Computed values

Within r2SCAN+D3(BJ), a 2D form of ZrSSe (C2/m) (layer number N = 1) is found to have a cleavage energy of 0.33 J/m².

Within PBE+D3, ordered Sn0.5Ge0.25Si0.25 (R3m) is found to have a bulk modulus of 49 GPa.